compound & space group & method & result \\
\hline
Ti4ZnC2S & P-6m2 & r2SCAN & Ti 3d partial density of states at the Fermi level per eV per Ti atom 0.58; Zn 3d partial density of states at the Fermi level per eV per Zn atom 0.013; C 2p partial density of states at the Fermi level per eV per C atom 0.053; S 3p partial density of states at the Fermi level per eV per S atom 0.036 \\
Ba$_{2}$InPuO$_{6}$ & P$\bar{1}$, #2 & r2SCAN shifted to the HSE06 gap & n$_{∞}$ 2.06; ε$_{inf}$ 4.24; n at 589 nm 2.12; birefringence in the long-wavelength limit 0.008; Δn at 589 nm 0.007; V-number 23 \\